Within r²SCAN, the (1 1 1) facet of MgZnSi (space group #65) is found to have a γ_surf of 0.42 J/m^2.
The (1 1 2) facet of CuPN₂ (space group #122) was studied in r2SCAN+rVV10 (remark: may be polar), where its γ_surf equals 1.89 J/m^2.
Within r²SCAN, the (1 1 2) facet of ScGa₂Ge (space group #123) is found to have a γ_surf of 0.77 J/m^2.
The (1 0 0) facet of Cs₃AlBi₂ (space group #14) was studied in r2SCAN+rVV10, where its γ_surf equals 0.18 J/m^2.
The (3-2-12) surface of ZrTi6N7 (space group R-3) was studied in r²SCAN, where its γ_surf equals 1.48 J/m^2.
The (0001) facet of HfTi₂Nb₄Mo (space group #166) was studied in r²SCAN, where its γ_surf equals 2.34 J/m^2.
The (1 1 2) facet of BaLa₂Se₄ (space group #122) was studied in r²SCAN, where its γ_surf equals 0.63 J/m^2.
The (11-20) surface of Zr3TiTa16N24 (space group P312) was studied in r²SCAN, where its γ_surf equals 2.41 J/m^2.